First-principles data

HSE03 run on CuAl2-type diiron boride finished: magnetic moment = 1.8 μB/atom; vs measured: saturation moment per atom = 1.27 μB (CuAl2 type)
mBEEF run on FeCo2Ga in Fm-3m, +1.6% biaxial strain in the (001) plane finished: magnetic moment = 1.3 μB/atom; vs measured: unstrained FeCo2Ga (Fm-3m): saturation moment per atom = 1.29 μB (at 4.2 or 5 K)
vdW-DF-cx run on Ba₂IrZnO₆ in Fm3̄m, cubic, ε_biax = -2% in the (001) plane (remark: not the ground state) finished: magnetic moment = 0.3 μB/atom
r2SCAN run on MnAgGa in P63/mmc finished: magnetic moment = 1.3 μB/atom
MS0 run on LiNiAl₂ in Fm3̄m, cubic, in the unit cell of LiPtAl₂ finished: magnetic moment = 0.0 μB/atom
optB88-vdW run on Ca₂CoO₃ in P3̄m1, trigonal, in the unit cell of Ca₂MnO₃ finished: magnetic moment = 0.5 μB/atom
PBEsol run on Cu3Au-type MnPt₃ finished: magnetic moment = 1.0 μB/atom; vs measured: saturation moment per atom = 1.03 μB (Cu3Au type, 77 K)
HSE06 run on NiZn₂Si in I4/mmm, tetragonal, in the unit cell of NiCu₂Si (remark: doubtful: the cells may be in different spin or electronic states, so their differences needn't come from the stated change) finished: magnetic moment = 0.1 μB/atom
r2SCAN run on MnPd₈ in I4/mmm, tetragonal finished: magnetic moment = 0.8 μB/atom
OFR2 run on MnRhCoSi in F4̄3m, cubic finished: magnetic moment = 1.2 μB/atom
HSE06 run on GdLaN₂ in R3̄m, rhombohedral finished: magnetic moment = 1.8 μB/atom
PBEsol run on ZrCo₂P₂ in I4/mmm, tetragonal finished: magnetic moment = 0.2 μB/atom
r2SCAN run on ZrVRu₂ in P4/mmm, tetragonal finished: magnetic moment = 0.3 μB/atom
PBEsol run on Ru₂W₃CN₄ in P3m1, trigonal finished: magnetic moment = 0.0 μB/atom
HSE12s run on Co6ZnGaSn4 in P6/mmm finished: magnetic moment = 1.0 μB/atom
vdW-DF-cx run on AgAuNi₁₀ in C2/m, monoclinic finished: magnetic moment = 0.4 μB/atom
PBEsol+U run on VInF₃ in Pm3̄m, cubic, ε_biax = -3% in the (111) plane finished: magnetic moment = 0.0 μB/atom
r2SCAN run on DyTi₂Co₂ in I4/mmm, tetragonal, under uniaxial strain of +1.5% in the [100] direction finished: magnetic moment = 1.0 μB/atom
WC run on Fe8SbAs2P in Imm2 finished: magnetic moment = 1.0 μB/atom
HSE06 run on chromium monogermanide (CrGe) in P2₁3, cubic finished: magnetic moment = 1.7 μB/atom
r2SCAN+rVV10 run on TiWS2Te2 in P-6m2 finished: magnetic moment = 0.0 μB/atom
LDA run on TiMnMo in Imma, orthorhombic finished: magnetic moment = 0.2 μB/atom
AM05 run on MoMnIrSi in Imm2, orthorhombic (remark: doubtful) finished: magnetic moment = 0.5 μB/atom
PBEsol+SOC run on MgNiO2 in Pmmm finished: magnetic moment = 0.0 μB/atom